crystal & space group & case & functional & remark & result \\
\hline
tetragonal ordered PbSe0.5S0.5 & P4/mmm, no. 123 & - & DFT (PBE) & - & V/N 29 Å^3/atom \\
orthorhombic Mg3Be2O5 & Imm2, no. 44 & - & DFT (PBEsol) & doubtful & mh* (harmonic average over directions) 1.105 m_e \\
trigonal ordered In0.5Ga0.5Te0.25Se0.75 & P3m1, no. 156 & - & PBE+D3(BJ) & - & V/N 28 Å^3/atom \\
rhombohedral ordered ScIn0.5Ga0.5O3 & R3, no. 146 & Cd substituting for Ga, 1 of 4 replaced & DFT (PBE) & - & total spin moment per cell 1 Bohr magnetons; largest on-site spin moment 0.099 Bohr magnetons \\